{"compound": "the reaction BH3* → BH2* + H* on Mo(110) precovered with 2.9 (CH3)3CN per nm²", "system": "1.75 nm² cell", "method": "rev-vdW-DF2", "remark": "not checked against measurements", "ΔE_rxn (species adsorbed separately) [eV]": -0.25}
{"compound": "CuAl", "space_group": "C2/m, no. 12", "system": "Ru replacing Cu, the 2a Cu site, cell with β = 125°", "method": "PBEsol + defect scattering theory", "remark": "not checked against measurements", "isotropic average of the dilute-limit defect resistivity per at.% [μΩ cm per at.%]": 11.0}
{"compound": "rhombohedral BaTiO3", "system": "F interstitial", "method": "HSE06", "remark": "a lower state may be missing; a charge may not be stable; the guest may have taken a host atom's site; a further charge may be stable; this method missed its lab check", "most positive stable charge state [e]": 2}
{"compound": "gas-phase dissociative ionization e⁻ + ZnMe(nPr) → ZnMe⁺ + nPr + 2 e⁻", "method": "CCSD(T)//ωB97X-D3(BJ)", "remark": "not checked against measurements", "thermodynamic threshold energy at 0 K [eV]": 10.30}
{"compound": "dried a-SiO2 with strained, exposed Si atoms and 1.4 free OH groups per nm²", "system": "C atom (in C3H7O; bonded to 3 H and C; one of 2 alike) of reacted iPrOH (split into C3H7O (on Si) and H (on O)), coverage 0.69 per nm²", "method": "HSE06 ΔSCF on r²SCAN+rVV10 geometries", "remark": "not checked against measurements; one small patch, and a learned potential made the glass; the surface is metastable, as it has a lower form; other products may be lower", "core-level C 1s binding-energy shift (relative to C bonded to 3 H and C in gaseous iPrOH) [eV]": -0.34}
{"compound": "LaCl3 (10-10)", "system": "reaction La* + 3 Cl* + CH4(g) → La vacancy + LaCl2(CH3)(g) + HCl(g) at a top La atom (originally bonded to 8 Cl), 1.96 nm² cell", "method": "HSE06-D3(BJ)//r²SCAN+rVV10", "remark": "r2SCAN+rVV10 missed its lab check on which materials etch", "net reaction energy per atom removed [eV]": 7.80}
{"compound": "amorphous Ga-Zn-O with Ga:Zn = 5:1", "system": "O atom (bonded to 3 Ga; 2.94 Å from the defect) at interstitial H (charge -1; as a hydroxyl; nearest metals Ga at 2.4 Å, Ga at 2.4 Å, Zn at 2.9 Å, Ga at 2.9 Å and Ga at 3.3 Å)", "method": "HSE06 on r²SCAN geometries", "remark": "such values missed their lab check; a learned potential made the glass; metals trap two of the electrons, and in HSE06 such forms are almost never as stable as charge +1", "electric quadrupole coupling constant C_Q of the O-17 nucleus [MHz]": 6.59}
{"compound": "wurtzite GaN with O replacing N at the 180° domain wall on (21-30)", "system": "an IDB* with a kink every 2½ cells, whose step moves those kinks, charge +1, one defect per 87 Å² of wall", "method": "PBEsol on r²SCAN+rVV10 geometries", "remark": "not checked against measurements", "domain-wall propagation barrier in the absence of the defect, at equal wall area [eV]": 1.095}
{"compound": "β-Ga2O3 (C2/m) with Mo on 1.67% of the Ga sites (6.3×10²⁰ cm⁻³)", "system": "periodic array of neutral dopants, site beside 6 O, at the undoped r2SCAN lattice, no spin-orbit coupling", "method": "TASK on r²SCAN geometries", "remark": "not checked against measurements", "mean energy of the minority-spin Mo d level in the conduction band (above the valence band edge) [eV]": 6.42, "bottom of the minority-spin Mo d level in the conduction band (above the valence band edge) [eV]": 6.16, "top of the minority-spin Mo d level in the conduction band (above the valence band edge) [eV]": 6.69, "fractional occupation of the conduction-band Mo d level in the minority spin channel [%]": 0.0, "share on Mo of the minority-spin Mo d level in the conduction band [%]": 61}
{"compound": "Ge", "space_group": "Fd-3m, no. 227", "system": "under a constant hydrostatic pressure of 4 GPa, in tension along [111], other stresses relaxed, stress and strain counted from the hydrostatic state", "method": "r2SCAN", "shortest Ge–Ge bond length at peak stress among bonds present in the unstrained crystal [Å]": 2.46, "d_max(Ge–Ge) at peak stress over the neighbour pairs of the undeformed lattice [Å]": 2.82}
{"compound": "one N atom replacing one O atom in amorphous In-Ga-Zn oxide (In:Ga:Zn atomic ratio 1:1:4)", "system": "at an O site originally bonded to Ga at 1.85 Å, Ga at 1.85 Å, Zn at 1.92 Å", "method": "HSE06 (relaxed in HSE06)", "remark": "a learned potential made the glass; not checked against measurements, and a related check on crystals missed; one site in one model", "effective correlation energy U_eff [eV]": 0.17}
{"compound": "non-crystalline Al2O3 carrying 7.2 OH per nm² of surface", "system": "intact adsorbed ZrCl4, coverage 0.90 per nm²", "method": "r²SCAN on r²SCAN+rVV10 geometries", "remark": "one small patch, and a learned potential made the glass; the surface is metastable, as it has a lower form; a bond of the surface opens", "E_vac(with adsorbate) − E_vac(without adsorbate) [eV]": 1.42}
{"compound": "CrB-type YSi", "space_group": "Cmcm", "method": "PBEsol", "remark": "not checked against measurements", "spin-summed Fermi surface area [Å⁻²]": 18.0, "mean Fermi velocity vF [×10⁵ m/s]": 4.82, "g(EF), electronic density of states per atom at the Fermi level [states/(eV atom)]": 0.526}
{"compound": "amorphous multicomponent oxide with In, Ga and Zn cations in a mole ratio of 2:1:3", "system": "O atom (bonded to 2 In and 1 Zn; 1.54 Å from the defect) at interstitial H (charge +1; as a hydroxyl; nearest metals Zn at 2.4 Å, Zn at 2.4 Å, In at 2.7 Å, In at 2.8 Å and In at 2.8 Å)", "method": "LAK on r²SCAN geometries", "remark": "such values missed their lab check; a learned potential made the glass", "electric quadrupole coupling constant C_Q of the O-17 nucleus [MHz]": 3.87}
{"compound": "one N atom replacing one O atom in amorphous In-Ga-Zn oxide (In:Ga:Zn atomic ratio 3:1:2)", "system": "at an O site originally bonded to Zn at 1.94 Å, Ga at 1.95 Å, Zn at 2.06 Å, In at 2.24 Å, Fermi level at the conduction band minimum, against ½N2 and ½O2", "method": "HISS", "remark": "a learned potential made the glass; not checked against measurements, and a related check on crystals missed; a single hole may be bound too weakly; one site in one model; may include the glass's own relaxation", "formation energy at charge 0 [eV]": 4.85}
{"compound": "alpha-Ga2O3", "space_group": "R-3c, no. 167", "system": "As replacing Ga, neutral, 1e20 defects/cm³", "method": "PBEsol (partly with r²SCAN force constants) + T-matrix and Boltzmann transport", "remark": "the same calculation in r2SCAN missed its lab check; may not be converged in the phonon mesh", "300 K lattice thermal conductivity k⊥c [W m-1 K-1]": 13.9, "κL ∥ c at 300 K [W m-1 K-1]": 14.5}
{"compound": "gas-phase ligand exchange between TiCl4 and SiH2I2 to form TiCl3I and SiH2ClI", "method": "ωB97M-V//ωB97X-D3(BJ)", "remark": "not checked against measurements", "ΔH‡(298 K) relative to separated reactants on the singlet surface [kJ mol⁻¹]": 103.3}
{"compound": "Ru dissolved interstitially in amorphous silicon nitride SiN:H with 20% H", "system": "charge +2, Fermi level at mid-gap, mean over cells' lowest sites", "method": "r2SCAN", "remark": "not checked against measurements; the glass is a bond-switching model; the glass settled further in some cells", "E_sol (ref. bulk Ru) [eV]": 4.23, "insertion energy relative to an isolated Ru atom [eV]": -2.04}
{"compound": "gaseous MgMe⁺", "system": "singlet, cation of: methylmagnesium", "method": "ωB97X-D3(BJ)", "Mg partial atomic charge (Hirshfeld) [e]": 1.05, "Hirshfeld charge on the CH₃ ligand [e]": -0.05}
{"compound": "cleavage of hydrogen from surface-bound CH2CHC, with CHCHC and H both staying adsorbed, on θ-CuAl2(001) terminated by aluminum", "method": "harmonic transition-state theory on r²SCAN+rVV10//rev-vdW-DF2", "remark": "the same calculation in rev-vdW-DF2 missed its lab check on barriers", "lg(k_fwd/s⁻¹) at 200 °C": -0.7, "lg(k_fwd/s⁻¹) at 300 °C": 1.7, "lg(k_fwd/s⁻¹) at 400 °C": 3.4, "log10 kb (s⁻¹ per site, unit coverages) at 300 °C": 6.7}
{"compound": "amorphous In-Ga-Zn oxide (In:Ga:Zn = 3:2:1)", "system": "In atom (bonded to 4 O at 1.99 to 2.17 Å), defect-free, quenched sample 2", "method": "r²SCAN with semicore states", "remark": "such values missed their lab check, which had only other elements; a learned potential made the glass", "quadrupole coupling constant C_Q of ¹¹⁵In [MHz]": -371}
{"compound": "aqueous conversion of [Zn(C2H2N3)(H2O)5]⁺ (octahedral, singlet, ligand bound by 1 ring N) to [Zn(C2H3N3)(OH)(H2O)2]⁺ (tetrahedral, singlet, ligand bound by 1 ring N, protonated at ring N)", "system": "balanced by liquid water; ligand, in any protonation state: 1,2,4-triazole", "method": "PBE0-D3(BJ)/SMD//B3LYP-D4 with no outer waters", "remark": "not checked against measurements", "standard Gibbs energy change (ΔG°, 25 °C) [kJ mol⁻¹]": -1.1}
{"compound": "clean W(110) surface", "system": "inhibitor layer of FC6H4NH2 (bound by FC6H4NH2 → C6H5NF* + ½ H2), 1.48 nm² cell", "method": "rev-vdW-DF2//r²SCAN+rVV10", "remark": "r2SCAN+rVV10 missed its lab check on layers' densities and losses", "ΔE_rxn per added molecule, 0 → 0.7 nm⁻² [eV]": -2.66, "ΔE_rxn per added molecule, 0.7 → 1.3 nm⁻² [eV]": -2.92, "ΔE_rxn per added molecule, 1.3 → 2 nm⁻² [eV]": -1.76, "ΔE_rxn per added molecule, 2 → 2.7 nm⁻² [eV]": -2.02, "ΔE_rxn per added molecule, 2.7 → 3.4 nm⁻² [eV]": -0.05}
{"compound": "gaseous HCOCl", "system": "name: formyl chloride", "method": "CCSD(T)//ωB97X-D3(BJ)", "vertical ionization potential [eV]": 11.69, "adiabatic ionisation energy [eV]": 11.46}
{"compound": "gas-phase reaction Rh(allyl)(chd) + H2 → RhH(chd) + propene", "system": "chd: 1,3-cyclohexadiene", "method": "r²SCAN-D4//PBE0-D3(BJ)", "remark": "not checked against measurements; a lower saddle may have been missed; oxidative addition wasn't searched", "one-step barrier height in enthalpy at 298 K with respect to the free reactants [kJ mol⁻¹]": 146.3}
{"compound": "aqueous [Cu(C7H3NO4)(H2O)2]", "system": "square pyramidal, doublet, ligand bound by 2 carboxyl O and 1 ring N; ligand, in any protonation state: dipicolinate", "method": "ωB97M-V/SMD//B3LYP-D4 with 12 explicit outer waters", "combined IAO charge of all outer-sphere H2O molecules [e]": 0.01}
{"compound": "InN", "space_group": "P63mc", "system": "As on In's site at the inversion domain boundary of the type IDB* on (10-10), charge 0", "method": "PBEsol on r²SCAN geometries", "remark": "not checked against measurements", "ΔE_seg (site adjacent to the fault plane, nearest position, negative = segregation favored) [eV]": 0.020, "ΔE_seg (most favorable site near the fault, negative = segregation favored) [eV]": -0.205}
{"compound": "gas-phase reaction Al(CH3)3 + Si(NH2)4 → Al(CH3)2(NH2) + Si(CH3)(NH2)3", "system": "second reactant: a molecular model of an amino group; surface modeled: silicon nitride", "method": "ωB97X-D3(BJ)", "d(Al–N) of the new bond in the first product [Å]": 1.78, "first-product Mayer bond order for the newly created Al–N bond": 1.20, "first product's Hirshfeld charge on aluminum [e]": 0.58, "distance between the newly bonded Si and C atoms in the second product [Å]": 1.87, "Mayer bond order of the new Si-C bond in the second product": 1.12, "Si Hirshfeld charge (product 2) [e]": 0.45}
{"compound": "single Au atom on a pristine graphene monolayer without a substrate", "method": "HSE06+rVV10 on r²SCAN+rVV10 geometries", "remark": "not checked against measurements", "barrier to cross the sheet from its landing position [eV]": 11.15}
{"compound": "a 5-atom Au cluster on bare β-Mo2N(001)", "system": "lowest form found, unreacted with the surface", "method": "r²SCAN+rVV10", "remark": "this method missed its lab check; the slab's magnetism may be an artefact", "energy gain per atom on clustering of isolated adatoms (positive if clustering is favorable) [eV]": 0.06, "energy to remove one atom from the cluster as an isolated adatom [eV]": 0.56, "formation energy per metal atom (reference: bulk metal) [eV]": -0.22, "mean adsorption energy per atom relative to free atoms (positive = exothermic) [eV]": 4.04, "fragmentation energy into adsorbed clusters of 3 and 2 atoms [eV]": 2.62}
{"compound": "dissociation of H from adsorbed AlH3(N(CH3)3), leaving AlH2(N(CH3)3)* with H* also adsorbed, at Ir(111)", "method": "rev-vdW-DF2", "remark": "it probably has a faster way to split", "r(Al···H) of the scissile bond in the transition structure [Å]": 2.64, "ν‡ (magnitude of the imaginary frequency, fixed slab) [1/cm]": 363, "net QTAIM charge on the adsorbate in the transition state [e]": 1.52, "ZPE correction to the forward barrier [eV]": -0.05}
{"compound": "B20 CoSi(001) / 7 atomic planes of N-terminated rock-salt TaN(111) / B20 CoSi(001) junction", "system": "listed from the bottom up, matched at 5:12:5 surface cells, strained by up to 2.7%, each crystal's close-packed rows turned from the last one's by 7° then 7°", "method": "r2SCAN", "remark": "an idealized interface; a layer is distorted or partly rebuilt; a lower structure may exist", "interlayer distance between TaN and the upper CoSi [Å]": 2.59, "minimum N–Si separation across the TaN/upper CoSi interface [Å]": 1.82, "minimum N–Co separation across the TaN/upper CoSi interface [Å]": 2.13, "minimum Ta–Si separation across the TaN/upper CoSi interface [Å]": 2.56, "minimum Ta–Co separation across the TaN/upper CoSi interface [Å]": 2.49}